First-principles data

formula & space group & functional & bulk modulus [GPa] \\
\hline
InGa$_4$P$_3$As$_2$ & I$\bar{4}$m2 & GFN1-xTB (tight binding) & 65 \\